Simulation summary

We ran PBE on orthorhombic SrNbO3 and found that its ρ_calc is 5.70 g cm⁻³, its E_hull (compound itself excluded from the hull) is 6 meV/atom, its cohesion energy is 6.42 eV/atom and its D(EF) is 0.27 per eV per atom. We ran r2SCAN+rVV10 on monoclinic TlCl3 (space group C2/m) and found that its ρ_calc is 4.66 g cm⁻³, its E_hull (compound itself excluded from the hull) is -95 meV/atom and its cohesion energy is 2.51 eV/atom. In the lab, it shows a density of 4.7 g/cm³ (298 K) and a cohesive energy of 2.23 eV per atom (heats of formation). When tetragonal GaSbO4 (space group I41md) is calculated with r2SCAN, the ρ_calc is 6.58 g cm⁻³, the E_hull (compound itself excluded from the hull) is -102 meV/atom and the cohesion energy is 4.59 eV/atom. When GaSbO4 (rutile, P42/mnm) is measured, the density is 6.54 g/cm³. When monoclinic Ba2PbCeO6 (space group P21/c) is calculated with r2SCAN, the ρ_calc is 7.25 g cm⁻³ and the cohesion energy is 5.49 eV/atom. When monoclinic RbLaGeS4 (space group P21) is calculated with r2SCAN+rVV10, the ρ_calc is 3.69 g cm⁻³, the E_hull (compound itself excluded from the hull) is -35 meV/atom and the cohesion energy is 4.60 eV/atom. As measured, RbLaGeS4 (orthorhombic) has a density of 3.663 g/cm³ (single crystal, calculated from X-ray cell). We ran r2SCAN+rVV10 on rhombohedral CsAtF6 (space group R-3) and found that its ρ_calc is 5.22 g cm⁻³. We ran PBE on SrCu2SiSe4 (space group Ama2) and found that its ρ_calc is 4.43 g cm⁻³, its E_hull (compound itself excluded from the hull) is 101 meV/atom and its cohesion energy is 3.61 eV/atom. We ran r2SCAN on La2Si2Sb (space group R-3m) and found that its ρ_calc is 5.66 g cm⁻³, its cohesion energy is 4.91 eV/atom and its D(EF) is 0.42 per eV per atom. When orthorhombic TlBiCu2O4 (space group Imm2) is calculated with r2SCAN+rVV10, the ρ_calc is 9.05 g cm⁻³, the E_hull (compound itself excluded from the hull) is 47 meV/atom and the cohesion energy is 3.98 eV/atom. When orthorhombic K2NiO2 (space group Immm) (spin polarization neglected) is calculated with r2SCAN+rVV10, the ρ_calc is 3.66 g cm⁻³ and the cohesion energy is 3.79 eV/atom. When orthorhombic Cs2ThCl6 (space group Cmcm) is calculated with r2SCAN+rVV10, the ρ_calc is 4.25 g cm⁻³ and the cohesion energy is 4.33 eV/atom. We ran r2SCAN on cubic LaNi4Mn3O12 (space group Im-3) and found that its ρ_calc is 6.27 g cm⁻³, its E_hull (compound itself excluded from the hull) is 122 meV/atom, its cohesion energy is 5.13 eV/atom and its D(EF) is 0.11 per eV per atom. When tetragonal LuSbO4 (space group I41/a) is calculated with r2SCAN+rVV10, the ρ_calc is 8.35 g cm⁻³, the E_hull (compound itself excluded from the hull) is 58 meV/atom and the cohesion energy is 5.75 eV/atom. We ran PBE on Eu5As2Te (space group I4/mcm) and found that its ρ_calc is 7.19 g cm⁻³, its E_hull (compound itself excluded from the hull) is 16 meV/atom, its cohesion energy is 3.42 eV/atom and its D(EF) is 0.70 per eV per atom. When rhombohedral Ti2CO (space group R-3m) is calculated with PBE, the ρ_calc is 5.08 g cm⁻³, the E_hull (compound itself excluded from the hull) is -81 meV/atom, the cohesion energy is 7.15 eV/atom and the D(EF) is 0.43 per eV per atom. When tetragonal HgO (space group P4122) is calculated with r2SCAN+rVV10, the ρ_calc is 10.67 g cm⁻³, the E_hull (compound itself excluded from the hull) is 77 meV/atom and the cohesion energy is 2.17 eV/atom. As measured, HgO (Pnma) has a density of 11.14 g/cm³ (293 K, red form) and a cohesive energy of 401.32 kJ/mol, or 2.0797 eV per atom (298 K).